Calculated properties

1. intermetallic ZrNi9Al2 (space group P4/mmm, tetragonal): r2SCAN meta-GGA Al quadrupolar coupling constant CQ (absolute value) 0.258 MHz, highest-frequency Al NQR line 0.077 MHz
2. GaHfCl5 (gallium hafnium chloride) (space group C2/c, monoclinic): r2SCAN+rVV10 Hf quadrupolar coupling constant CQ (absolute value) 2438 MHz, highest-frequency Hf NQR line 511 MHz
3. intermetallic Ba2PdAu (space group P4/mmm, tetragonal): r2SCAN meta-GGA Pd quadrupolar coupling constant CQ (absolute value) 8.81 MHz, highest-frequency Pd NQR line 2.64 MHz
4. Ca4La2Sb3O2 (space group I4/mmm, tetragonal): r2SCAN+rVV10 La quadrupolar coupling constant CQ (absolute value) 58.4 MHz, highest-frequency La NQR line 12.5 MHz, electric field gradient Vzz at O -1.31 ×10²¹ V/m², asymmetry parameter η of the O EFG tensor 0.00, O quadrupolar coupling constant CQ (absolute value) 0.813 MHz, highest-frequency O NQR line 0.244 MHz
5. YFe2GeSi (space group I4mm): r2SCAN meta-GGA Ge quadrupolar coupling constant CQ (absolute value) 19.9 MHz, highest-frequency Ge NQR line 3.32 MHz, electric field gradient Vzz at Si 2.47 ×10²¹ V/m², asymmetry parameter η of the Si EFG tensor 0.00
6. TaNb2S6 (tantalum niobium sulfide) (space group C2/m, monoclinic): r2SCAN+rVV10 Nb quadrupolar coupling constant CQ (absolute value) 48.1 MHz, highest-frequency Nb NQR line 7.98 MHz
7. FrSnAs (space group P63mc): r2SCAN+rVV10 As quadrupolar coupling constant CQ (absolute value) 67.7 MHz, highest-frequency As NQR line 33.9 MHz
8. BaSrCu2As4 (space group Amm2): r2SCAN meta-GGA Sr quadrupolar coupling constant CQ (absolute value) 9.83 MHz, highest-frequency Sr NQR line 1.64 MHz
9. Cs2ZrP2 (cesium zirconium phosphide) (space group Ibam, orthorhombic): r2SCAN+rVV10 Zr quadrupolar coupling constant CQ (absolute value) 50.0 MHz, highest-frequency Zr NQR line 15.0 MHz, electric field gradient Vzz at P 4.16 ×10²¹ V/m², asymmetry parameter η of the P EFG tensor 0.30
10. alunite (KAl3(SO4)2(OH)6): r2SCAN meta-GGA Al quadrupolar coupling constant CQ (absolute value) 9.42 MHz, highest-frequency Al NQR line 2.82 MHz, electric field gradient Vzz at H 3.90 ×10²¹ V/m², asymmetry parameter η of the H EFG tensor 0.08, H quadrupolar coupling constant CQ (absolute value) 0.270 MHz, highest-frequency H NQR line 0.208 MHz
11. (HBr)2(HI) (space group Cmc21, orthorhombic): r2SCAN+rVV10 Br quadrupolar coupling constant CQ (absolute value) 465 MHz, highest-frequency Br NQR line 233 MHz
12. CaTiV(PO4)3 (space group Cc): r2SCAN+U Ti quadrupolar coupling constant CQ (absolute value) 1.64 MHz, highest-frequency Ti NQR line 0.347 MHz, electric field gradient Vzz at V -7.03 ×10²¹ V/m², asymmetry parameter η of the V EFG tensor 0.97, V quadrupolar coupling constant CQ (absolute value) 8.84 MHz, highest-frequency V NQR line 1.70 MHz
13. intermetallic MnNi14Cu (space group P4/mmm, tetragonal): r2SCAN meta-GGA Cu quadrupolar coupling constant CQ (absolute value) 2.77 MHz, highest-frequency Cu NQR line 1.38 MHz
14. NaCuCl2 (space group Pnma): r2SCAN meta-GGA Cu quadrupolar coupling constant CQ (absolute value) 46.2 MHz, highest-frequency Cu NQR line 23.2 MHz
15. Mg2CuAg (space group P4/mmm): r2SCAN meta-GGA Cu quadrupolar coupling constant CQ (absolute value) 3.17 MHz, highest-frequency Cu NQR line 1.58 MHz, electric field gradient Vzz at Ag -0.33 ×10²¹ V/m², asymmetry parameter η of the Ag EFG tensor 0.00
16. CaMnF5 (space group P21/c): r2SCAN+U Mn quadrupolar coupling constant CQ (absolute value) 60.9 MHz, highest-frequency Mn NQR line 18.2 MHz